{"compound": "cleavage of the W–O bond by aqueous F⁻ in the WO₂(OH)-OWO₂OH cluster model of WO₃", "system": "3 further explicit waters, etchant at 1 mol/L, a path on which the metal first binds the new group", "method": "DLPNO-CCSD(T)/CBS//B3LYP-D4 plus ωB97M-V/SMD solvation", "remark": "this method missed its lab check; no saddle was found, so a constrained structure stands in for it; includes the metal's uptake of water; the metal may hold too few waters; forms with a further bridge, which can be much lower, were left out", "ΔG_TS2 relative to the free reactants (W-O breaking, T = 25 °C) [kJ/mol]": -24.6}
{"compound": "amorphous indium gallium zinc oxide (In:Ga:Zn = 1:2:1 in atomic ratio) with interstitial oxygen", "system": "at a site where it rests at charge 0 as a peroxide ion, with O bonded to Ga at 1.87 Å, Zn at 2.22 Å, and O bonded to Zn at 1.96 Å, In at 2.15 Å", "method": "DD-PBE0", "remark": "a learned potential made the glass; not checked against measurements, and a related check on crystals missed; a single hole may be bound too weakly; one site in one model; includes a lasting rearrangement of the glass", "(-/0) acceptor level below the conduction band [eV]": 1.30, "(2-/-) double acceptor level below the conduction band [eV]": 1.96, "acceptor ionization energy (-/0) [eV]": 2.58, "(2-/-) double acceptor level above the valence band [eV]": 1.92}
{"compound": "HfO2", "space_group": "Pca21", "system": "Ti on Hf's site next to interstitial O, charge -1, spin 1/2, about C1 symmetry, nucleus: O with 3 Hf at 2.06 to 2.15 Å, 2.44 Å from the atom with the most spin", "method": "DD-PBE0 on HSE06 geometries", "remark": "this charge is never the stable one; the electron may be partly the host's own", "isotropic hyperfine parameter a for ¹⁷O [MHz]": -7.26, "axial component of the ¹⁷O hyperfine tensor, (A∥ − A_iso)/2 [MHz]": -6.54, "e²qQ/h for ¹⁷O [MHz]": 1.95, "net spin within the atom's Voronoi cell [electrons]": 0.036}
{"compound": "reaction Rh(acac)(cod)* → Rh(cod)* + acac* on Rh(111) precovered with 15.9 Zn per nm²", "system": "1.57 nm² cell, acac: acetylacetonate, cod: 1,5-cyclooctadiene", "method": "optB88-vdW//rev-vdW-DF2", "remark": "the same calculation in rev-vdW-DF2 missed its lab check on clean surfaces' barriers; it binds differently on the clean surface; the clean surface's value is doubtful", "transition-state energy relative to that on the clean surface, both referenced to the gas phase [eV]": 1.57}
{"compound": "4H-SiC", "system": "complex of Al replacing Si and an O interstitial, 4H polytype, charge +1, Cs symmetry, local vibrational mode: the highest of 4, mainly a stretch of C-O", "method": "RPBE at r2SCAN's lattice", "harmonic vibrational frequency [1/cm]": 1233}
{"compound": "AlH(CH₃)/Al₃Ti(110) (Al termination, N(CH₃)₂ precoverage 3.6 nm⁻²)", "system": "1.4 nm² cell", "method": "RPBE//rev-vdW-DF2", "remark": "the same calculation in rev-vdW-DF2 missed its lab check on clean surfaces; the layer rearranges into a higher form than its reference, and a lower one may exist", "formation energy relative to Al(s) and CH₄(g) [eV]": 0.40, "change in adsorption energy relative to the clean surface (positive = weaker binding) [eV]": 0.24}
{"compound": "InP", "space_group": "F4̄3m, cubic", "system": "ordered substitutional alloy with Mg occupying 1/8 of the In sites, neutral In7MgP8 cell of symmetry F-43m", "method": "r2SCAN", "average lattice constant a (per host unit cell) [Å]": 5.891}
{"compound": "GaN", "space_group": "P6₃mc, hexagonal", "system": "Ga-site Cr at a full basal ⟨a⟩ screw dislocation, Burgers vector 1/3⟨11-20⟩, line along ⟨11-20⟩, core structure: shuffle set, in the middle of a six-membered ring, one defect per 12.7 Å of line", "method": "r2SCAN", "nearest-neighbour distance of Cr in the bulk, charge state +1 [Å]": 1.88, "Löwdin partial charge of Cr in the bulk for the +1 charge state [e]": 1.35, "local magnetic moment of Cr in the bulk host, charge state +1 (Hirshfeld partitioning) [μB]": 1.85}
{"compound": "clean Ir(111)", "system": "band of the bend of IrH bonded to 9 Ir (the lower in wavenumber of 2 such; one mode per cell) at the reacting site before the step Me* + H* → CH4 (earlier: CH4 dissociates at a bond to H), 1.0 nm² cell", "method": "r2SCAN+rVV10", "remark": "such values missed their lab check in r2SCAN+rVV10", "harmonic frequency [1/cm]": 393, "harmonic wavenumber with deuterium substituted for hydrogen [1/cm]": 279}
{"compound": "CH₂CCH₂* dissociation to CH₂CCH* and H* on Mo/Si-terminated t-MoSi₂(110)", "method": "rev-vdW-DF2", "remark": "not checked against measurements", "reaction energy relative to isolated adsorbed species, without coadsorbate interactions [eV]": 0.14}
{"compound": "a-InZnO (In:Zn = 1:3)", "system": "Zn atom (bonded to 4 O; 3.49 Å from the defect) at an O vacancy (charge +2; the missing O was bonded to 1 In and 3 Zn; nearest metals Zn at 2.2 Å, Zn at 2.2 Å, In at 2.6 Å, Zn at 2.6 Å and Zn at 3.5 Å)", "method": "HSE06 on r2SCAN geometries", "remark": "such values missed their lab check; a learned potential made the glass; the sign means little, as η is near 1", "⁶⁷Zn quadrupole coupling constant (C_Q) [MHz]": -23.4}
{"compound": "transition state for the gas-phase protolysis reaction GeH₄ + HBr → GeH₃Br + H₂", "system": "singlet path", "method": "ωB97X-D3(BJ)", "imaginary-mode wavenumber (magnitude) [1/cm]": 915, "length of the extra germanium-hydrogen bond connecting the two reaction partners [Å]": 1.93, "Mayer bond order of the additional Ge–H bond between the two reactants": 0.21, "Hirshfeld fragment charge (first reactant) [e]": 0.31}
{"compound": "Al vacancy near the interface of SiO₂ deposited on the polar faces of Al₀.₂₅Ga₀.₇₅N", "system": "5.8 Å into the Al0.25Ga0.75N from interface 1, the metal face, (0001), of Al0.25Ga0.75N against SiO2, at a site bonded to 4 N", "method": "r2SCAN", "remark": "one site in one model; the same calculation in HSE06 missed its lab check", "Fermi level position above the Al₀.₂₅Ga₀.₇₅N VBM where the stable charge state changes between 0 and -1 [eV]": 1.09}
{"compound": "2H-phase MoSe₂ (P63/mmc) with 4.17% Fe-for-Mo substitution (dopant concentration 6.7×10²⁰ cm⁻³)", "system": "bulk layered crystal, periodic array of neutral dopants, at the undoped r2SCAN+rVV10 lattice, site symmetry mm2, no spin-orbit coupling", "method": "LAK on r2SCAN+rVV10 geometries", "remark": "not checked against measurements", "computed energy gap of the pure host crystal [eV]": 1.063}
{"compound": "reaction Ru(chd)(CO)3* → Ru(CO)3* + chd* on Al/Ru-terminated RuAl(110)", "system": "chd: 1,3-cyclohexadiene", "method": "rev-vdW-DF2", "remark": "a lower path, on which other bonds change too, may exist; the barrier may be far too high, as the path may not begin at the reactant's lowest pose; DFT didn't follow the whole path", "dTS(Ru-C), breaking bond [Å]": 2.16, "imaginary frequency of the transition state (magnitude, rigid slab) [1/cm]": 141, "Bader charge on the adsorbate in the transition state (net) [e]": -1.89, "E_ZPE(TS) − E_ZPE(IS) [eV]": -0.11}
{"compound": "wurtzite ZnO", "system": "complex of Ag replacing Zn and the O vacancy, charge 0, spin 1/2, about Cs symmetry, nucleus: O with 4 Zn at 1.94 to 2.00 Å, 4.35 Å from the atom with the most spin, mean of 2 alike", "method": "r2SCAN on HSE06 geometries", "remark": "this charge is never the stable one", "e²qQ/h for ¹⁷O [MHz]": -0.79, "net spin within the atom's Voronoi cell [electrons]": 0.025}